Relaxed structures from a DFT study of the etch step (*Ge)GeBr3 + F(g) → *Ge• + GeBr3F(g) (F• breaking the last Ge-Ge back bond; once the site has reacted with 2 Br2) on Ge(100)-(2×1), with one Br on each dimer atom

They can include metastable forms and reference structures, such as a clean host or a free molecule. Learned potentials proposed many of the starting structures, and made any amorphous part.

A slab (Br12Ge56H16), relaxed in r2SCAN+rVV10 with the first 32 atoms held:
84
Lattice="11.3135 0 0 0 11.3135 0 0 0 25" pbc="T T F"
H 3.677 0.849 6.007
H 9.331 0.846 6
H 4.808 1.98 6.007
H 10.467 1.982 6
H 0.846 3.674 6
H 6.505 3.677 6.007
H 1.982 4.811 6
H 7.637 4.808 6.007
H 3.674 6.503 6
H 9.334 6.505 6.007
H 4.811 7.639 6
H 10.465 7.637 6.007
H 0.849 9.334 6.007
H 6.503 9.331 6
H 1.98 10.465 6.007
H 7.639 10.467 6
Ge 2.828 0 6.937
Ge 8.485 0 6.937
Ge 0 2.828 6.937
Ge 5.657 2.828 6.937
Ge 2.828 5.657 6.937
Ge 8.485 5.657 6.937
Ge 0 8.485 6.937
Ge 5.657 8.485 6.937
Ge 1.414 1.414 8.352
Ge 7.071 1.414 8.352
Ge 4.243 4.243 8.352
Ge 9.899 4.243 8.352
Ge 1.414 7.071 8.352
Ge 7.071 7.071 8.352
Ge 4.243 9.899 8.352
Ge 9.899 9.899 8.352
Ge 2.818 2.828 9.744
Ge 11.261 5.671 9.746
Ge 11.308 0.019 9.751
Ge 8.509 2.819 9.767
Ge 5.651 5.682 9.759
Ge 2.884 8.458 9.763
Ge 8.457 8.486 9.752
Ge 5.679 11.291 9.793
Ge 4.279 1.466 11.148
Ge 1.318 4.199 11.11
Ge 7.121 4.307 11.117
Ge 1.47 9.926 11.069
Ge 9.888 1.389 11.229
Ge 9.852 7.096 11.165
Ge 4.296 7.073 11.268
Ge 7.046 9.801 11.26
Ge 0.02 8.553 12.425
Ge 5.74 2.918 12.517
Ge 2.711 5.631 12.455
Ge 2.891 11.305 12.492
Ge 8.427 5.7 12.637
Ge 8.491 11.221 12.627
Ge 11.307 2.804 12.668
Ge 5.722 8.404 12.879
Ge 4.036 4.143 13.839
Ge 7.01 1.35 13.911
Ge 1.373 7.123 13.851
Ge 1.461 1.319 13.979
Ge 9.892 4.323 14.006
Ge 10.029 9.882 14.013
Ge 4.213 9.935 14.087
Ge 7.224 7.015 14.428
Ge 3.3 2.28 15.222
Ge 8.374 2.836 15.226
Ge 10.953 6.15 15.236
Ge 2.295 8.939 15.204
Ge 5.117 0.561 15.282
Ge 0.623 10.78 15.296
Br 4.084 5.948 15.414
Ge 9.297 8.018 15.378
Br 6.441 3.638 16.32
Br 9.528 1.769 16.883
Ge 6.541 6.424 16.895
Br 6.204 8.741 17.084
Br 0.562 5.393 17.198
Br 3.038 3.002 17.381
Br 2.671 8.344 17.396
Br 9.676 9.039 17.43
Br 0.933 0.096 17.516
Br 5.602 0.462 17.543
Br 8.592 5.809 17.861
Br 5.174 5.787 18.705

A slab (Br12Ge56H16), relaxed in r2SCAN+rVV10 with the first 32 atoms held:
84
Lattice="11.3135 0 0 0 11.3135 0 0 0 30" pbc="T T F"
H 3.677 0.849 6.007
H 9.331 0.846 6
H 4.808 1.98 6.007
H 10.467 1.982 6
H 0.846 3.674 6
H 6.505 3.677 6.007
H 1.982 4.811 6
H 7.637 4.808 6.007
H 3.674 6.503 6
H 9.334 6.505 6.007
H 4.811 7.639 6
H 10.465 7.637 6.007
H 0.849 9.334 6.007
H 6.503 9.331 6
H 1.98 10.465 6.007
H 7.639 10.467 6
Ge 2.828 0 6.937
Ge 8.485 0 6.937
Ge 0 2.828 6.937
Ge 5.657 2.828 6.937
Ge 2.828 5.657 6.937
Ge 8.485 5.657 6.937
Ge 0 8.485 6.937
Ge 5.657 8.485 6.937
Ge 1.414 1.414 8.352
Ge 7.071 1.414 8.352
Ge 4.243 4.243 8.352
Ge 9.899 4.243 8.352
Ge 1.414 7.071 8.352
Ge 7.071 7.071 8.352
Ge 4.243 9.899 8.352
Ge 9.899 9.899 8.352
Ge 2.818 2.828 9.744
Ge 11.261 5.671 9.745
Ge 11.308 0.019 9.751
Ge 8.509 2.818 9.767
Ge 5.65 5.682 9.758
Ge 2.883 8.458 9.762
Ge 8.457 8.486 9.751
Ge 5.679 11.292 9.793
Ge 4.279 1.467 11.148
Ge 1.319 4.2 11.11
Ge 7.121 4.307 11.115
Ge 1.47 9.926 11.068
Ge 9.888 1.389 11.229
Ge 9.853 7.096 11.163
Ge 4.296 7.073 11.267
Ge 7.046 9.801 11.259
Ge 0.02 8.553 12.424
Ge 5.742 2.918 12.516
Ge 2.711 5.631 12.455
Ge 2.892 11.304 12.49
Ge 8.428 5.7 12.634
Ge 8.492 11.221 12.625
Ge 11.307 2.804 12.667
Ge 5.723 8.404 12.878
Ge 4.037 4.143 13.838
Ge 1.373 7.124 13.849
Ge 7.011 1.35 13.91
Ge 1.462 1.319 13.977
Ge 9.892 4.325 14.004
Ge 10.029 9.882 14.012
Ge 4.214 9.935 14.085
Ge 7.224 7.014 14.425
Ge 3.301 2.28 15.22
Ge 8.376 2.836 15.224
Ge 10.954 6.152 15.235
Ge 2.295 8.94 15.203
Ge 5.118 0.561 15.28
Ge 0.623 10.78 15.294
Br 4.084 5.948 15.414
Ge 9.296 8.018 15.377
Br 6.441 3.636 16.321
Br 9.53 1.771 16.883
Ge 6.538 6.419 16.89
Br 6.2 8.736 17.08
Br 0.563 5.391 17.196
Br 3.039 3 17.38
Br 2.67 8.343 17.395
Br 9.671 9.041 17.429
Br 0.932 0.095 17.514
Br 5.605 0.459 17.54
Br 8.593 5.809 17.855
Br 5.176 5.783 18.704

A slab (Br12FGe56H16, net moment 1 μB), relaxed in r2SCAN+rVV10 with the first 32 atoms held:
85
Lattice="11.3135 0 0 0 11.3135 0 0 0 30" pbc="T T F"
H 3.677 0.849 6.007
H 9.331 0.846 6
H 4.808 1.98 6.007
H 10.467 1.982 6
H 0.846 3.674 6
H 6.505 3.677 6.007
H 1.982 4.811 6
H 7.637 4.808 6.007
H 3.674 6.503 6
H 9.334 6.505 6.007
H 4.811 7.639 6
H 10.465 7.637 6.007
H 0.849 9.334 6.007
H 6.503 9.331 6
H 1.98 10.465 6.007
H 7.639 10.467 6
Ge 2.828 0 6.937
Ge 8.485 0 6.937
Ge 0 2.828 6.937
Ge 5.657 2.828 6.937
Ge 2.828 5.657 6.937
Ge 8.485 5.657 6.937
Ge 0 8.485 6.937
Ge 5.657 8.485 6.937
Ge 1.414 1.414 8.352
Ge 7.071 1.414 8.352
Ge 4.243 4.243 8.352
Ge 9.899 4.243 8.352
Ge 1.414 7.071 8.352
Ge 7.071 7.071 8.352
Ge 4.243 9.899 8.352
Ge 9.899 9.899 8.352
Ge 2.818 2.828 9.745
Ge 11.263 5.67 9.745
Ge 11.309 0.019 9.751
Ge 8.509 2.818 9.766
Ge 5.649 5.682 9.758
Ge 2.882 8.459 9.762
Ge 8.457 8.486 9.751
Ge 5.678 11.293 9.793
Ge 1.32 4.2 11.113
Ge 7.119 4.305 11.114
Ge 1.47 9.926 11.07
Ge 9.889 1.391 11.229
Ge 4.277 1.465 11.15
Ge 9.855 7.096 11.16
Ge 4.293 7.072 11.266
Ge 7.046 9.803 11.256
Ge 0.02 8.551 12.424
Ge 5.741 2.917 12.518
Ge 2.71 5.633 12.461
Ge 2.891 11.302 12.496
Ge 8.433 5.697 12.625
Ge 8.492 11.221 12.623
Ge 11.307 2.805 12.67
Ge 5.718 8.409 12.871
Ge 4.035 4.141 13.843
Ge 7.012 1.348 13.91
Ge 1.368 7.124 13.855
Ge 1.461 1.319 13.981
Ge 9.891 4.327 14.007
Ge 10.032 9.886 14.008
Ge 4.213 9.931 14.093
Ge 7.232 7.024 14.396
Ge 3.304 2.275 15.225
Ge 8.376 2.836 15.225
Ge 10.945 6.155 15.242
Ge 2.291 8.937 15.211
Ge 5.123 0.557 15.283
Ge 0.621 10.781 15.297
Br 4.078 5.946 15.426
Ge 9.291 8.029 15.373
Br 6.427 3.633 16.303
Ge 6.56 6.429 16.84
Br 9.524 1.786 16.894
Br 6.132 8.712 17.052
Br 0.539 5.384 17.206
Br 3.032 2.986 17.392
Br 2.634 8.338 17.405
Br 9.597 9.049 17.431
Br 0.906 0.083 17.521
Br 5.618 0.443 17.538
Br 8.567 5.79 17.844
Br 5.13 5.721 18.666
F 6.358 7.138 19.81

A slab (Br9Ge55H16, net moment 1 μB), relaxed in r2SCAN+rVV10 with the first 32 atoms held:
80
Lattice="11.3135 0 0 0 11.3135 0 0 0 30" pbc="T T F"
H 3.677 0.849 6.007
H 9.331 0.846 6
H 4.808 1.98 6.007
H 10.467 1.982 6
H 0.846 3.674 6
H 6.505 3.677 6.007
H 1.982 4.811 6
H 7.637 4.808 6.007
H 3.674 6.503 6
H 9.334 6.505 6.007
H 4.811 7.639 6
H 10.465 7.637 6.007
H 0.849 9.334 6.007
H 6.503 9.331 6
H 1.98 10.465 6.007
H 7.639 10.467 6
Ge 2.828 0 6.937
Ge 8.485 0 6.937
Ge 0 2.828 6.937
Ge 5.657 2.828 6.937
Ge 2.828 5.657 6.937
Ge 8.485 5.657 6.937
Ge 0 8.485 6.937
Ge 5.657 8.485 6.937
Ge 1.414 1.414 8.352
Ge 7.071 1.414 8.352
Ge 4.243 4.243 8.352
Ge 9.899 4.243 8.352
Ge 1.414 7.071 8.352
Ge 7.071 7.071 8.352
Ge 4.243 9.899 8.352
Ge 9.899 9.899 8.352
Ge 2.824 2.834 9.745
Ge 11.304 5.646 9.744
Ge 5.671 0.005 9.781
Ge 11.3 0.012 9.763
Ge 8.516 2.794 9.761
Ge 5.634 5.68 9.752
Ge 2.847 8.466 9.762
Ge 8.471 8.503 9.757
Ge 7.098 4.264 11.069
Ge 9.898 7.083 11.118
Ge 1.423 9.902 11.111
Ge 4.257 1.464 11.157
Ge 1.365 4.194 11.159
Ge 4.243 7.067 11.243
Ge 7.089 9.904 11.232
Ge 9.901 1.391 11.259
Ge 2.841 0.002 12.496
Ge 5.715 2.921 12.523
Ge 8.472 5.651 12.488
Ge 11.311 8.499 12.502
Ge 2.728 5.621 12.568
Ge 0.033 2.783 12.695
Ge 5.71 8.466 12.676
Ge 8.499 11.29 12.731
Ge 4.092 4.141 13.935
Ge 6.999 1.475 14.009
Ge 9.899 4.315 13.952
Ge 7.109 6.966 14.031
Ge 1.358 7.085 13.978
Ge 4.24 9.942 13.972
Ge 1.447 1.266 14.084
Ge 9.972 9.813 14.102
Ge 2.432 8.89 15.209
Ge 5.146 0.506 15.276
Ge 3.323 2.243 15.292
Ge 8.421 2.963 15.318
Ge 10.807 6.162 15.273
Ge 8.989 7.903 15.285
Ge 0.629 10.623 15.361
Br 4.62 5.833 15.504
Br 9.745 1.586 16.608
Br 7.379 4.301 16.885
Br 3.154 8.346 17.341
Br 5.792 0.069 17.442
Br 0.052 5.562 17.425
Br 2.888 2.882 17.455
Br 8.44 8.423 17.465
Br 0.528 10.771 17.681
